{"formula": "La2S3", "sg": "C2/m", "xc": "r2SCAN+rVV10", "[101]-direction electron mass [m₀]": 0.58, "electron effective mass along b [m₀]": 0.82, "effective electron mass at 2° to the [10−1] direction [m₀]": 0.88}
{"formula": "Ba7CuAu4", "sg": "Cm", "xc": "DFT (r2SCAN)", "calculated band gap in the presence of spin-orbit coupling [eV]": 0.00}
{"formula": "Ag5AuZn6", "sg": "Cmmm", "xc": "DFT (r2SCAN)", "electronic DOS at the Fermi energy [per eV per atom]": 0.23}
{"formula": "SiTeSe", "sg": "C2/m", "xc": "r2SCAN+rVV10", "n(Si 3p) per atom summed over filled states": 2.5, "n(Te 5s) per atom summed over filled states": 1.9, "DOS-weighted average of E − EF over occupied Te 5s states [eV]": -10.99, "n(Te 5p) per atom summed over filled states": 4.1, "DOS-weighted average of E − EF over occupied Te 5p states [eV]": -2.44, "n(Se 4p) per atom summed over filled states": 4.4}
{"formula": "C12H11ClN2O8", "sg": "C2/c", "xc": "r2SCAN with spin–orbit coupling", "spin splitting ΔEVB [meV]": 0.00, "k-linear spin-splitting coefficient of the valence band [eV Å]": 0.00, "conduction band spin-splitting energy [meV]": 0.00, "spin-splitting parameter α of the conduction band [eV Å]": 0.00}
{"formula": "GeTe2", "sg": "Fdd2", "xc": "r2SCAN+rVV10", "n(Ge 4s) per atom summed over filled states": 1.4, "occupied Ge 4s band center relative to the valence band maximum [eV]": -9.18, "n(Ge 4p) per atom summed over filled states": 2.5, "n(Te 5s) per atom summed over filled states": 1.8, "occupied Te 5s band center relative to the valence band maximum [eV]": -10.57, "n(Te 5p) per atom summed over filled states": 4.2}
{"formula": "TiTa6W5", "sg": "Immm", "xc": "DFT (r2SCAN)", "volume per atom [Å³/atom]": 16.9}
{"formula": "RbTlCuCl5", "sg": "C2/c", "xc": "r2SCAN+U+rVV10", "EFG tensor eigenvalue Vzz for Cu [×10²¹ V/m²]": -0.63, "ηQ(Cu)": 0.38, "magnitude of e²qQ/h at the Cu site [MHz]": 3.36, "max. NQR freq. (Cu) [MHz]": 1.72}